DFT results

| Compound | Space group | System | Method | Typical nearest-neighbor distance d(Ta–Ta) [angstrom] | Typical separation of Ta from its nearest Cu neighbour [angstrom] | Typical separation of Ta from its nearest Al neighbour [angstrom] | Typical nearest-neighbor distance d(Cu–Cu) [angstrom] | Typical separation of Cu from its nearest Al neighbour [angstrom] | Typical nearest-neighbor distance d(Al–Al) [angstrom] |
|---|---|---|---|---|---|---|---|---|---|
| CuAl2 | I4/mcm, No. 140 | Ta randomly substituted for Al, defect-to-lattice-site ratio 6.2:100, corresponding to 9% of the aluminum positions | PBEsol | 3.92 | 2.66 | 2.68 | 2.40 | 2.50 | 2.71 |